Calculated properties

## Si: the Si(001) surface with 2 P, 1 Si and 1 H added, structure 5900ea
PBEsol results
energy change from the start: 0.85 eV